Simulation summary

CsF<sub>6</sub>MgV [Imma] by PBE+U → ΔH<sub>f</sub> -3.47 eV/atom